DFT results

compound, symmetry, system, functional, remark, result
ordered W0.5Mo0.5Si2, P4/mmm, "neutral vacancy on the Mo sublattice (VMo), 24-atom cell, from the pure elements", PW91, doubtful: it includes the strain energy of another functional's geometry, formation energy 3.78 eV
Li2FeNiO4(100) surface, I-4m2, 5.9 Å film, DFT (LDA), -, work function 4.42 eV